First-principles data

Substitutional Mn on the Al site (Mn<sub>Al</sub>) in AlSb (charge -1, 5 unpaired electrons) was studied in r2SCAN, where its Mn–Sb distance to the 4 nearest Sb neighbors equals 2.71 Å and its stretching force constant between manganese and each of its 4 nearest antimony atoms equals 4.5 eV/Å².